Simulation summary

Formula; Symmetry; System; Functional; Volume [Å³ per atom]
CaSe2; I4/mmm; +1% [001] uniaxial strain; PBEsol+D3; 24